Computed values

Formula & System & Functional & Remark & ETS − EIS, with the reactants adsorbed separately as the initial state [eV] \\
\hline
reaction MoCp(CO)2(NO)* + O* → Mo(cyclo[CCHCHCHCH])(CO)2(NO)* + OH* on Mo(111) & - & optB88-vdW//rev-vdW-DF2 & the same calculation in rev-vdW-DF2 missed its lab check; further bonds break past the saddle & 1.23 \\
reaction Ru(dmpd)2* + H* → Ru(dmpd)* + Hdmpd* on Ru(0001) & Hdmpd: 2,4-dimethyl-1,3-pentadiene, dmpd: 2,4-dimethylpentadienyl & optB88-vdW//rev-vdW-DF2 & the same calculation in rev-vdW-DF2 missed its lab check; the saddle is only one stage's, and another may be higher; DFT didn't follow the whole path & 0.99 \\
reaction hfac* + O* → CF3C(O)CC(CF3)O* + OH* on Ir(211) & hfac: hexafluoroacetylacetonate & optB88-vdW//rev-vdW-DF2 & the same calculation in rev-vdW-DF2 missed its lab check; a much lower path may exist & 1.72 \\
BH3* + Cl* → BH2* + HCl* on Ni(111) & - & optB88-vdW//rev-vdW-DF2 & the same calculation in rev-vdW-DF2 missed its lab check; probably too high; only an estimate, as no saddle converged & 1.77 \\